Simulation summary

1. WCl₅ + SiHCl₃ → W(SiCl₃)Cl₄ + HCl (silylation, gas phase): ωB97X-D3(BJ) (remark: an atom bridges the metal and another atom in the product) W-Si distance (new bond in the first product) 2.49 Å, W-Si Mayer bond order (new bond in the first product) 0.86, Hirshfeld charge on the W in the first product 0.36 e